With r2SCAN+D3(BJ), we obtain for CI3F (Pnma, no. 62) (at 3 GPa) a longest distance from C to its first shell of neighbours of 1.356 Å and a change in volume of -16.23 %.
With HSE06+D3, we obtain for CS2 (Cmce, no. 64) (biaxial ε∥ = +4.5%, (010) plane) a longest distance from C to its first shell of neighbours of 1.543 Å and a strain normal to the (010) plane of -3.722 %.
Calculations on C2H2Cl4 (P21/c, no. 14) (at 1.5 GPa) with r2SCAN+D3(BJ) yield a longest distance from C to its first shell of neighbours of 1.088 Å and a change in volume of -10.08 %.
Calculations on ordered Si1.5Ge0.5C (Cm, no. 8) (biaxial ε∥ = -1.5%, (001) plane) with DFT-PBEsol yield a longest distance from C to its first shell of neighbours of 2.043 Å and a strain normal to the (001) plane of 1.226 %.
With r2SCAN+rVV10, we obtain for PbCO3 (Pmmn, no. 59) (at 4 GPa) a longest distance from C to its first shell of neighbours of 1.302 Å and a change in volume of -5.099 %.
With r2SCAN+D3(BJ), we obtain for C16H10HgN4O2 (P-1, no. 2) (at 1.5 GPa) a longest distance from C to its first shell of neighbours of 1.455 Å and a change in volume of -7.479 %.
With HSE06+D3, we obtain for CSe2 (Pnma, no. 62) (at 4 GPa) a longest distance from C to its first shell of neighbours of 1.684 Å and a change in volume of -31.07 %.
Calculations on Si5C (P2/m, no. 10) (biaxial ε∥ = -2.25%, (001) plane) with DFT-r2SCAN yield a longest distance from C to its first shell of neighbours of 1.632 Å.
With DFT-r2SCAN, we obtain for Sn4Si7C (Pm, no. 6) (biaxial ε∥ = +2%, (010) plane) a longest distance from C to its first shell of neighbours of 1.942 Å and a strain normal to the (010) plane of -1.155 %.
With DFT-r2SCAN, we obtain for ordered Hf2.5Ti0.5CN2 (C2/m, no. 12) (biaxial ε∥ = +0.5%, (001) plane) a longest distance from C to its first shell of neighbours of 2.269 Å and a strain normal to the (001) plane of -0.242 %.
Calculations on C6H6In2F2O4 (P-1) with r2SCAN+D3(BJ) yield a longest distance from C to its first shell of neighbours of 1.397 Å.
With r2SCAN+D3(BJ), we obtain for C12H4Cl4S4 (P21/c, no. 14) (at 2 GPa) a longest distance from C to its first shell of neighbours of 1.413 Å and a change in volume of -10.27 %.
Calculations on C32H16O6 (P21/c, no. 14) (at 2 GPa) with r2SCAN+D3(BJ) yield a longest distance from C to its first shell of neighbours of 1.468 Å.
Calculations on Mg2C3 (Pnnm, no. 58) (at 3 GPa) with DFT-HSE06 yield a longest distance from C to its first shell of neighbours of 1.317 Å and a change in volume of -2.928 %.
With HSE06+D3, we obtain for C13H10N4Te5 (C2, no. 5) (biaxial ε∥ = +0.75%, (010) plane) a longest distance from C to its first shell of neighbours of 1.419 Å.
Calculations on C18H14O2Se2 (P-1, no. 2) (biaxial ε∥ = -1.5%, (010) plane) with r2SCAN+D3(BJ) yield a longest distance from C to its first shell of neighbours of 1.417 Å and a strain normal to the (010) plane of 0.700 %.
With DFT-r2SCAN, we obtain for Hf2CN (C2/m, no. 12) (at 1.5 GPa) a longest distance from C to its first shell of neighbours of 2.293 Å and a change in volume of -0.548 %.
Calculations on C10H6Se2 (P-1, no. 2) (biaxial ε∥ = +2%, (001) plane) with HSE06+D3 yield a longest distance from C to its first shell of neighbours of 1.437 Å.
Calculations on CTe2 (Pbcn, no. 60) (biaxial ε∥ = +0.8%, (001) plane) with HSE06+D3 yield a longest distance from C to its first shell of neighbours of 1.895 Å and a strain normal to the (001) plane of -0.509 %.
With DFT-r2SCAN, we obtain for Sn5C4O (Immm, no. 71) (biaxial ε∥ = -3%, (001) plane) a longest distance from C to its first shell of neighbours of 2.537 Å and a strain normal to the (001) plane of 2.223 %.
Calculations on C14H16Cu2N8S4 (P-1, no. 2) (at 2 GPa) with r2SCAN+D3(BJ) yield a longest distance from C to its first shell of neighbours of 1.434 Å and a change in volume of -9.587 %.
Calculations on C4H10F4GeS2 (P21/c, no. 14) (at 3 GPa) with r2SCAN+D3(BJ) yield a longest distance from C to its first shell of neighbours of 1.089 Å and a change in volume of -11.09 %.
Calculations on C14H12Cl6Si2 (P-1, no. 2) (biaxial ε∥ = +1%, (001) plane) with HSE06+D3 yield a longest distance from C to its first shell of neighbours of 1.512 Å.
Calculations on C7H6N4S (P-1, no. 2) (at 1.5 GPa) with r2SCAN+D3(BJ) yield a longest distance from C to its first shell of neighbours of 1.480 Å and a change in volume of -9.173 %.